First-principles data

SevenNet-0 (machine-learned potential) gives Zr3TaMo8 (R3m) (remark: without LO-TO splitting) a highest zone-center phonon of 245 cm⁻¹.
r2SCAN+D3(BJ) predicts that Ti2VReS8 (Imm2) (remark: without LO-TO splitting) has a highest zone-center phonon of 456 cm⁻¹.
SevenNet-0 (machine-learned potential) predicts that monoclinic CuNiTiW (Pm, monoclinic) (remark: doubtful: it relaxed to a cell whose proportions differ from the given one's by over 8%; without LO-TO splitting) has a highest zone-center phonon of 266 cm⁻¹.
MACE-MPA-0 (machine-learned potential) predicts that cubic MnRhZn6 (Fm-3m, cubic) (remark: without LO-TO splitting) has a highest zone-center phonon of 220 cm⁻¹.